DFT results

Crystal  Space group  System  Functional  Remark  Result
substitutional Ni on the Sc site at the Σ5 (210)[001] symmetric tilt grain boundary in L1₂-ordered Al3Sc  -  substituting on the most compressed Sc site, one solute atom per 1.12 nm²  DFT (r2SCAN)  not checked against measurements; the solute relaxes over 1 Å off that site  energy change on moving the solute from a substitutional site in bulk Al3Sc to the segregation site -1.21 eV
gas-phase dissociative ionization e⁻ + ZnMeCl → ZnMe + Cl⁺ + 2 e⁻  -  -  PBE0-D3(BJ)//ωB97X-D3(BJ)  not checked against measurements  E_th (thermochemical, 0 K) 17.59 eV
gas-phase addition MoO2(acac)2 + H2 → MoH(O)(acac)2(OH)  -  acac: acetylacetonate  transition-state theory with Eckart tunneling on ωB97M-V//ωB97X-D3(BJ)  not checked against measurements; may be far slower at low pressure  log10 per-collision reaction probability (HPL, 100 °C) -33.2; log10 per-collision reaction probability (HPL, 200 °C) -27.3; log10 per-collision reaction probability (HPL, 300 °C) -23.3; log10 per-collision reaction probability (HPL, 400 °C) -20.5
C2H2* → 2 CH* on C-precovered Rh(111) (4.0 C/nm²)  -  1.01 nm² cell  rev-vdW-DF2  this method missed its lab check on clean surfaces' barriers; the barrier may be far too high, as the top wasn't joined to the reactant; any barrier to entering the layer is left out; no saddle, as the path falls straight to the products  maximum energy along the proposed reaction path, relative to the gas-phase reactant -1.80 eV
pristine Mo(110)  -  reaction Mo(CO)6 → Mo(CO)5* + CO* at a full inhibitor layer of butanethiol (bound by BuSH → C4H9S* + ½ H2; 5.9 per nm²), 1.54 nm² cell, gas at 10 Pa  transition-state theory on rev-vdW-DF2//r²SCAN+rVV10  not checked against measurements; a higher saddle may lie on the way; from a constrained structure, not a true saddle; other bonds change too; the inhibitors move aside, over an unknown barrier; the top may be a constrained point on the way into the layer; with estimated vibrations  base-10 logarithm of the reverse rate coefficient in s⁻¹ at 250 °C -7.2
gas-phase reaction Ru(acac)2(cod) → Ru(acac)(cod) + acac  -  acac: acetylacetonato, cod: 1,5-cyclooctadiene  PBE0-D3(BJ)  not checked against measurements  bond dissociation energy at 298 K (as an enthalpy) 267.9 kJ/mol; reaction entropy ΔS_r (298 K, 1 bar) 239 J/(mol K)
bare Pt(111)  -  reaction MoO2Cl2 → MoO2Cl* + Cl* at a full inhibitor layer of (dimethylamino)trimethylsilane (bound by SiMe3(NMe2) → SiC5H14N* + ½ H2; 1.8 per nm²), less one molecule per cell,, 1.67 nm² cell  r²SCAN+rVV10  an unconfirmed saddle  net Bader charge of the reacting Mo atom at the TS 2.26 e; net Bader charge of the reacting Cl atom at the TS -0.43 e
CoSi2  Fm-3m  Co-on-Si antisite (Co_Si)  RPBE + defect scattering theory  not checked against measurements  residual resistivity per atomic percent in the dilute limit 22.8 μΩ cm per at.%
RhSi  Pnma  interstitial Cl atom (Cl_i)  RPBE + defect scattering theory  not checked against measurements; only the initial slope, as a whole at.% may add far less; a host atom left its site as it relaxed; may depend on the cell's size  Δρ_0,avg/c in the dilute limit 304 μΩ cm per at.%
amorphous HfO2 with 6.7 OH per nm²  -  reaction O-H* + Hf(NMe2)4 → O-Hf(NMe2)3* + HNMe2 (Hf(NMe2)4 = tetrakis(dimethylamido)hafnium) at a full inhibitor layer of 3-hexyne (bound by hexyne + H* → C6H11*; 2.5 per nm²), 1.19 nm² cell  r²SCAN+rVV10  not checked against measurements; a surface atom is drawn up, over an unknown barrier; one patch of a glass that a learned potential made  reaction energy before product desorption, relative to the separated reactants -0.17 eV; reaction energy between isolated reactants and isolated products 0.34 eV
gaseous TiBr4  -  name: titanium tetrabromide  binary-encounter-Bethe (BEB) theory on Hartree-Fock orbitals with an ωB97M-V threshold  not checked against measurements; Hartree-Fock's electronic state may differ from DFT's  total electron impact ionisation cross-section at 12 eV 0.599 Å²; total electron impact ionisation cross-section at 15 eV 3.17 Å²; total electron impact ionisation cross-section at 20 eV 8.09 Å²; total electron impact ionisation cross-section at 30 eV 13.7 Å²; total electron impact ionisation cross-section at 50 eV 17.7 Å²; total electron impact ionisation cross-section at 70 eV 18.0 Å²
gaseous CoI2  -  name: cobalt diiodide  r²SCAN-D4//ωB97X-D3(BJ)  not checked against measurements  first vertical ionization energy 8.84 eV; adiabatic electron affinity EA_ad 2.75 eV
Cd  P63/mmc  γ-line for a rigid shift of 1/3[2-1-10] on the (0001) plane  LDA on r²SCAN geometries  not checked against measurements  unstable SFE with out-of-plane relaxation only 169 mJ/m²
free-standing (111) slab of monoclinic (P21/c) ZrO2 with 2 cation layers  -  in-plane lattice relaxed, with areas as cut, bare  PBEsol on r²SCAN+rVV10 geometries  not checked against measurements; the film left that phase as it relaxed, and what it became depends on the search  surface excess energy per unit area relative to the parent crystal, averaged over both sides 0.821 J/m²; E − E(bulk monoclinic P21/c) 633.0 meV per cation; absolute vacuum-level difference between the two surfaces 0.00 eV
an extra Ga atom in amorphous SiOₓ with x = 1.5  -  charge +3, Fermi level at mid-gap, mean over cells' lowest sites  HSE06 on r²SCAN geometries  not checked against measurements; the glass is a bond-switching model  solution energy referenced to the isolated Ga atom 4.07 eV
MoOI4(a) → MoOI3(a) + I(a) on the Si-terminated (112) face of the tetragonal polymorph of MoSi2  -  -  harmonic transition-state theory on rev-vdW-DF2  this method missed its lab check on barriers  log10 of the site-normalized backward rate constant in s⁻¹ at unit coverages, 300 °C -0.5; log10 of the fraction of gas-phase collisions with the surface that lead to reaction at 300 °C 0.0
(101) face of alpha-cristobalite SiO2 carrying 4.9 hydroxyls per square nanometre as single silanols  -  O atom (in Cl3H2HfO3Ti; bonded to Ti and Hf) of the adsorbed product of the step Hf-O-H* + TiCl4 → Hf-O-TiCl3* + HCl (earlier: HfCl4 binds at O-H and loses Cl as HCl, then H2O replaces the grafted group's Cl with OH, releasing HCl (three times)), coverage 0.61 per nm²  HSE06 ΔSCF on r²SCAN+rVV10 geometries  its lab check passed, but had no case like this; the product may have lower forms  O 1s core-level binding energy (CLBE, from the surface's pre-adsorption vacuum level, aligned to one measured peak) 536.58 eV; ΔBE(O 1s) vs. the substrate peak -1.37 eV
B2 AlPd  Pm-3m  r2SCAN structure  r²SCAN + Boltzmann transport with a constant mean free path  not checked against measurements  transverse orbital magnetoresistance Δρ/ρ at Bλ = 100 T nm (averaged over three axes) 0.61 %; transverse orbital magnetoresistance Δρ/ρ at Bλ = 1000 T nm (averaged over three axes) 14 %; orbital Δρ_∥/ρ_0 averaged over three axes at Bℓ = 100 T·nm 0.13 %; orbital Δρ_∥/ρ_0 averaged over three axes at Bℓ = 1000 T·nm 5.4 %
amorphous InGaZnO4  -  In atom (bonded to 5 O; 2.96 Å from the defect) at interstitial H (charge -1; as H on metal; nearest metals Zn at 1.7 Å, Zn at 1.7 Å, Ga at 2.2 Å, In at 2.8 Å and In at 3.0 Å)  DFT (r2SCAN)  such values missed their lab check, which had only other elements; a learned potential made the glass; usually not the lowest form at this charge  quadrupole coupling constant C_Q of ¹¹⁵In 172 MHz; electric field gradient asymmetry parameter 0.75
gas-phase dissociative ionization e⁻ + nBu → CH3CH2CH2CH⁺ (rearranged) + H + 2 e⁻  -  parent molecule: butyl radical  B2GP-PLYP-D3(BJ)//ωB97X-D3(BJ)  not checked against measurements  E_th (thermochemical, 0 K) 10.73 eV
amorphous In2O3  -  In atom (neighbours O at 2.09, 2.14, 2.15 and 2.23 Å; nearest metal In at 3.17 Å; 1.87 Å from the defect) with the most spin in its sphere at an O vacancy (charge +1; the missing O was bonded to 3 In; nearest metals In at 1.9 Å, In at 2.0 Å, In at 2.9 Å, In at 3.6 Å and In at 3.7 Å)  LAK on r²SCAN geometries  not checked against measurements; a learned potential made the glass; it may ionize in a larger cell; the isotropic part lacks core polarization; this form is never the stable one in HSE06  Fermi contact term for ¹¹⁵In 2282 MHz; smallest-magnitude principal value of the ¹¹⁵In hyperfine tensor 2222 MHz; middle eigenvalue of the In-115 hyperfine matrix (ordered by magnitude) 2226 MHz; ¹¹⁵In hyperfine coupling tensor principal component (largest in magnitude) 2399 MHz
wurtzite AlN  P63mc  B-for-Al substitution paired with an interstitial H atom (B_Al–H_i), in its lowest form at each charge  DFT (r2SCAN)  not checked against measurements  relaxation volume ΔV_rel of the -1 charge state, Fermi energy at the valence band edge -1.8 Å3; V_rel (q = -1, E_F = CBM) -8.5 Å3; strain derivative of the defect formation energy, dE_f/dε, for biaxial tension in the (001) plane, q = -1, E_F at the VBM -91 meV/%; strain sensitivity of the defect formation energy under [100] uniaxial tensile stress, signed minimum over orientations (q = -1, Fermi level at VBM) -65 meV/%; formation energy change per unit tensile strain under [100] uniaxial stress, highest value over orientations, q = -1, E_F at the valence band maximum 33 meV/%
gaseous EtCp  -  name: ethylcyclopentadienyl radical  ωB97M-V without VV10//ωB97X-D3(BJ)  not checked against measurements  static electronic polarizability (α_xx + α_yy + α_zz)/3 12.5 Å3
HfZrO4  P-1  Al on Hf's site, an ordered alloy  hybrid DFT (HSE06)  -  shortest Al–O separation, defect charge +1 1.81 Å; magnitude of the Al displacement from its lattice site for defect charge +1 0.46 Å; shortest Al–O separation, defect charge -1 1.86 Å; magnitude of the Al displacement from its lattice site for defect charge -1 0.24 Å
gas-phase reaction Al(CH3)2I → Al(CH3)2 + I  -  -  r²SCAN+rVV10//PBE0-D3(BJ)  not checked against measurements  298 K enthalpy of reaction 354.0 kJ/mol
BeTe  F-43m  (111) lamella of four hexagonal-stacked layers, both faces together  LDA on r²SCAN geometries  -  potential energy offset for electrons across the fault, cation-face side minus anion-face side -0.104 eV
diamond-cubic Ge  -  substitutional Ta (Ta_Ge), in its lowest form at each charge  DD-r²SCAN  -  relaxation volume ΔV_rel of the -1 charge state, Fermi energy at the valence band edge 10.0 Å3; V_rel (q = -1, E_F = CBM) 2.3 Å3; strain derivative of the defect formation energy, dE_f/dε, for biaxial tension in the (001) plane, q = -1, E_F at the VBM -60 meV/%; first derivative of the defect formation energy with respect to tensile strain, [110] uniaxial stress, q = -1, Fermi level pinned at the top of the valence band -30 meV/%
amorphous In-Ga-Zn-O (In:Ga:Zn = 10:1:1)  -  O atom (neighbours In at 2.17 Å (which has 6 O), In at 2.23 Å (6 O), In at 2.23 Å (6 O), In at 2.28 Å (5 O)), defect-free, quenched sample 1, 1 eV broadening, energy scale calibrated to ZnO's measured peak  r²SCAN with half a core hole  such values missed their lab check; a learned potential made the glass  onset energy of the oxygen K-edge NEXAFS spectrum at the 0.25 Mb level 531.03 eV; O K-edge XAS centroid (528–548 eV) 538.08 eV; O K-edge NEXAFS peak position (1st of 2) 533.8 eV; absorption peak position E_peak at the O K edge (peak 2 of 2) 538.9 eV
NTa  P-62m  r2SCAN structure  LAK  -  (ρ₀λ)_a, constant mean free path 36.6 ×10⁻¹⁶ Ω m²; ρ₀λ product along c (constant mean free path approximation) 42.9 ×10⁻¹⁶ Ω m²; constant-mean-free-path ρλ (harmonic mean over the three principal axes) 38.4 ×10⁻¹⁶ Ω m²
CH3CH2C* → CH3CHC* + H* on the Mo/N-terminated β-Mo2N(001) surface  -  -  RPBE//rev-vdW-DF2  -  forward barrier E_a,fwd, referenced to the adsorbed reactant 0.39 eV
the gas-phase dissociation (SiH2O)3⁺ → H5O3Si3 (SMILES O1[SiH]O[SiH2]O[SiH2]1) + H⁺  -  parent molecule: cyclotrisiloxane  ωB97M-V//ωB97X-D3(BJ)  not checked against measurements  0 K dissociation energy 7.03 eV
wurtzite-type ZnO  -  (0001) film at -2% biaxial strain, uniform polarization reversal through the layered hexagonal structure  DFT (r2SCAN)  -  half of the polarisation reversal 2P_s along the c-axis 93.6 μC/cm2